First-principles data

We ran r2SCAN on Hf2TaIr (space group No. 123) and found that its main component Vzz of the EFG tensor at Hf is 2.32 ×10²¹ V/m², its Hf NQCC (absolute value) is 189 MHz and its highest NQR transition frequency for Hf is 40.6 MHz. We ran r2SCAN+rVV10 on a substitutionally disordered alloy of Mn0.125Sn0.875S (space group No. 62) (remark: The cell didn't keep the structure that is given, since its atoms moved up to 1.0 Å from their sites and its layers have bonded to each other (one Mn-S contact between them has closed from 3.42 to 2.52 Å), so its values are those of a distorted form) and found that its avg. interatomic distance for bonded Sn–S pairs is 2.67 Å and its avg. interatomic distance for bonded Mn–S pairs is 2.46 Å.